hydroxylated hexagonal La2O3(0001), with 10.0 OH per nm², surface O atom (bonded to 3 La, and to Al of the adsorbate; 0.7 Å below the adsorbate-free surface's top heavy atom) beside the adsorbed product of the step O-H* + AlMe2(OiPr) → O-AlMe(OiPr)* + CH4, coverage 0.83 per nm²; r2SCAN+rVV10 (remark: one of several forms of this termination; the surface is metastable, as it has a lower form; the product may have lower forms); shortest O–La bond length: 2.46 Å; length of the longest oxygen–lanthanum bond: 2.61 Å; substrate–adsorbate bond distance d(O–Al): 1.76 Å